Calculated properties

Formula & Symmetry & System & Functional & Remark & Result \\
\hline
rhombohedral Al$_{4}$C$_{3}$ & - & Li incorporated on the Al sublattice (site 2 of 2), substitution level 1/16 & DFT-PBEsol & - & substitution energy 2.06 eV \\
Sc-Ru-Fe compound Sc$_{6}$Ru$_{5}$Fe & C2/m & - & LDA (VWN) & - & density of states within about 0.4 eV of the Fermi level 0.953 states/eV per atom; spin polarisation near the Fermi level -32.32 %; largest spin moment on one atom 2.084 μB \\
cobalt palladium hafnium germanide CoPd$_{5}$HfGe$_{4}$ & Amm2 & - & DFT-HSE06 & - & volume 15.3 Å³/atom \\
Mg-Ru-Pd-Sn compound Mg$_{3}$RuPd$_{2}$Sn$_{3}$ & P$\bar{6}$2m & - & DFT-PBEsol & - & energy of formation -0.46 eV/atom \\
Sc-Zn-In compound ScZnIn$_{2}$ & P4/mmm & neutral In vacancy, cell size N$_{atoms}$ = 32 & DFT-PBEsol & - & density of states within about 0.4 eV of the Fermi level 0.461 states/eV per atom \\
Pu2Pt2In & P4/mbm & - & DFT-r2SCAN & not the ground state & density of states within about 0.2 eV of the Fermi level 1.129 states/eV per atom; spin polarisation near the Fermi level 51.57 %; largest spin moment on one atom 5.010 μB \\
Ruddlesden–Popper Sr3Ti2O7 & I4/mmm & Re substituting for Sr (9-fold site), 1 in 12 & mBEEF & - & net spin moment of the cell 0.999 μB; largest spin moment on one atom 0.852 μB \\
perovskite CrInO$_{3}$(1 0 0) surface & - & 10.7 Å thick film & vdW-DF2 & not the ground state & net moment 0.60 μB/atom \\